DFT-r2SCAN run on Ba2CaAl (space group P4/mmm), on the lattice of Sr2CaAl finished: density of states within about 0.2 eV of the Fermi level = 0.782 states/eV per atom, Drude plasma energy (mean over directions) = 2.937 eV, Drude plasma energy (in the basal plane) = 3.275 eV, Drude plasma energy (along c) = 2.103 eV, resistivity times mean free path, ρλ (mean over directions) = 25.32 10⁻¹⁶ Ω m², resistivity times mean free path, ρλ (in the basal plane) = 21.16 10⁻¹⁶ Ω m²
DFT-PBEsol run on MgGa2SiSb4 (space group I-42m) (remark: doubtful) finished: mean lattice thermal conductivity at 300 K = 10.51 W/(m K), lattice thermal conductivity across the c axis at 300 K = 10.67 W/(m K), mean lattice thermal conductivity at 300 K with a single isotope of each element = 10.63 W/(m K)
DFT (LDA) run on MgSc2GeO6 (space group R3) finished: formation energy = -3.2 eV per atom
LAK run on K2TlVSe4 (space group I-42m) finished: calculated smallest direct gap = 1.653 eV